HSE06 on r2SCAN geometries run on amorphous InGaZnO4 of low density (4.75 g/cm³), Ga atom (bonded to 4 O; 3.94 Å from the defect) at an O vacancy holding two H (charge 0; as two H on metals; the missing O was bonded to 1 Ga and 2 Zn; nearest metals Ga at 1.8 Å, Zn at 2.0 Å, Zn at 2.8 Å, In at 2.9 Å and Ga at 3.7 Å) (remark: such values missed their lab check; a learned potential made the glass) finished: C_Q (e²qQ/h) of ⁷¹Ga = 30.6 MHz